DFT results

crystal	symmetry	system	theory	remark	result
GaN	P6₃mc	ordered substitutional alloy with B occupying 1/8 of the Ga sites, WZ structure, P3m1 Ga₇BN₈ cell, charge state q = 0, tension ∥ [0001], other σij = 0	DFT-PBEsol	-	true stress σ at a tensile strain of 1% 3.75 GPa; true stress σ at a tensile strain of 2.5% 9.28 GPa; true stress σ at a tensile strain of 5% 17.9 GPa; true stress σ at a tensile strain of 6.2% 21.7 GPa; true stress σ at a tensile strain of 7.5% 25.1 GPa; true stress σ at a tensile strain of 8.8% 27.7 GPa
amorphous Al2O3 with 7.2 F per nm²	-	C atom (bonded to H and 2 C; one of 3 alike) of intact adsorbed MgCp2, coverage 0.90 per nm²	PBEsol ΔSCF on r2SCAN+rVV10 geometries	not checked against measurements; one small patch, and a learned potential made the glass; the surface is metastable, as it has a lower form; partly dissociated, with a bond stretched by over 18%; a bond of the surface opens	C 1s binding energy minus that of C bonded to H, 2 C and Mg in gaseous MgCp2 0.67 eV
ZnO	-	point defect C_O, total magnetic moment 2 μB for q = 0 and 1 μB for q = -1	DFT-r2SCAN	one charge would lose its carrier to a band	ΔQ (0/-1) 2.64 amu^½ Å; maximum displacement of any atom between the q = 0 and q = -1 geometries 0.13 Å
β-Si3N4(0001) with 6.0 NH2 and 6.0 NH per nm²	-	etch step (*N)SiF3 + HF(g) → *NH + SiF4(g) (HF breaking the last Si-N back bond; once the site has reacted with 2 HF; the site also has a dative bond), 1.50 nm² cell	HSE06-D3(BJ)//r2SCAN+rVV10	r2SCAN+rVV10 missed its lab check on barriers; a higher saddle may lie on the way; other bonds change too; the by-product is still bonded; the reference surface relaxed to a lower form; the saddle covers only a later part of the step; the saddle covers only part of the step	reverse reaction barrier with the products still adsorbed 1.54 eV
4H-SiC	P63mc	P on C's site next to interstitial H, on the quasi-cubic site of C, net spin 0 μB at charge +2 and 1 μB at charge +1, in a metastable form at charge +1	DFT-r2SCAN	one charge is never the lowest (negative U); it has rearranged away from the named sites; the pair isn't bound at some charges; from an extrapolated curve; such barriers missed their lab check, and real ones can be far lower	classical activation energy for electron capture at charge +2, from the CC diagram 0.01 eV; Marcus barrier for electron capture in charge state +2 0.01 eV
Ge-Ge bond cleavage by F⁻ in the germanium cluster model Ge(GeH₃)(OH)₂-GeH₃ in water	-	explicit solvation by 2 further H2O, 1 mol dm⁻³ etchant, by an associative mechanism	r2SCAN-D4/SMD//B3LYP-D4	this method missed its lab check; ωB97M-V's barriers for Ge and SiGe are far above those from measured etch rates	Gibbs free energy barrier at 25 °C (largest rise from the reactants or any preceding minimum) 86.7 kJ mol⁻¹; base-10 logarithm of the per-bond Eyring rate in s⁻¹ at 25 °C and an etchant concentration of 1 mol L⁻¹ -2.4
CH₃ loss from Al(acac)(CH₃)₂* giving Al(acac)(CH₃)* + CH₃* on Ni(111)	-	acac: acetylacetonate	RPBE//rev-vdW-DF2	a pose with a barely broken bond is lower; DFT didn't follow the whole path; the reactant is unbound in this method, so this means little	activation barrier relative to the adsorbed reactant 0.28 eV
Pt2Al3	P-3m1	free-standing 0.49 nm diameter [2-1-10] nanowire, 5 atoms per repeat, as Al3Pt2, 300 K, current along the wire	PBEsol on rescaled r2SCAN geometries	not checked against measurements; partly reconstructed from the ideal cut	ballistic conductance Gb 3.00 G₀; ballistic conductance per unit area 1.23 ×10¹⁵ S/m²; bulk-normalized ballistic conductance per area 2.54; conductivity relative to bulk at the same constant relaxation time 2.71
the reaction Si3H8* → SiH3SiH2SiH2* + H* on Co/Si-terminated CoSi(100) precovered with 8.5 Cl per nm²	-	1.17 nm² cell	harmonic transition-state theory on optB88-vdW//rev-vdW-DF2	the same calculation in rev-vdW-DF2 missed its lab check on clean surfaces' barriers; the surface itself rearranges; the layer rearranges into a higher form than its reference, and a lower one may exist	common logarithm of the rate constant of the back reaction in s⁻¹ per site, at 300 °C and unit coverages 11.0; log10 of the reactive sticking probability at 300 °C, assuming no blocking by the layer -10.9
Ge	-	Oᵢ–Si_Ge, at the measured lattice, charge 0, Cs symmetry, atom: the defect's O, with 1 Si and 1 Ge as neighbours	DFT-r2SCAN	-	∠Si–O–Ge 146 degrees
missing In atom near the interface of Al₂O₃ on In₀.₅Ga₀.₅As(001) terminated by cations	-	within the In₀.₅Ga₀.₅As layer, 0.3 Å from its lower (001) face (cation-terminated) adjoining Al₂O₃ at interface 2, first shell 2 As + 3 O	HISS	one site in one model; a metastable level in HSE06; includes a wider rearrangement of the stack; not converged with the cell's size; the same calculation in HSE06 missed its lab check	0/-1 CTL relative to the In₀.₅Ga₀.₅As VBM 0.05 eV
bare Rh(111) substrate	-	ordered monolayer of the alkyne C14H26 (R-C≡CH → RCC* + ½ H2, R = dodecyl), packing density 5.36 molecules/nm², 1 per supercell	rev-vdW-DF2	this kind of calculation missed its lab check; such tilts were far too large	off-normal tilt of the molecular chains 2 degrees
amorphous InGaZnO₄ generated with a cooling rate of 3 K/ps	-	O atom (bonded to 2 In and 1 Zn at 1.96 to 2.16 Å), quenched structure 6, no defects	LAK on r2SCAN geometries	such values missed their lab check; a learned potential made the glass	NQCC C_Q for ¹⁷O 4.79 MHz
MgO	-	point defect Asᵢ, net charge -1 e	DFT-r2SCAN	-	on-site force constant of As along the softest direction 22.3 eV/Å²; As self-force constant in the principal direction of intermediate stiffness 22.3 eV/Å²; maximum principal value of the onsite force-constant tensor Φii of the arsenic atom 38.1 eV/Å²
adsorbate-free Ir(111)	-	C atom (bonded to 3 C, and to Ir of the surface) of intact adsorbed (1,3-cyclohexadiene)(methylcyclopentadienyl)iridium, coverage 0.98 × 10¹⁴ cm⁻²	r2SCAN on r2SCAN+rVV10 geometries	partly dissociated, with a bond stretched by over 18%	Bader charge on C in the ground state -0.08 e
Se-substituted polar orthorhombic ZrO₂ (Pca2_1) with Se on 3.12% of the anion sites	-	fully relaxed Zr₃₂O₆₂Se₂ supercell	r2SCAN+rVV10	-	effective number of nearest neighbors of Zr 6.5; average bond distance of Zr to its bonded neighbors 2.154 Å; effective number of nearest neighbors of O 3.4; average bond distance of O to its bonded neighbors 2.150 Å; effective number of nearest neighbors of Se 3.9; average bond distance of Se to its bonded neighbors 2.617 Å